Calculated properties

Crystal  System  Functional  Remark  Segregation energy relative to the equivalent site in bulk RuAl (negative if bound), most stable site [eV]
substitutional S on the Al site of the Σ9(221)[1-10] symmetric tilt grain boundary in CsCl-type RuAl  1.25 at/nm² of solute  RPBE  not checked against measurements  -0.82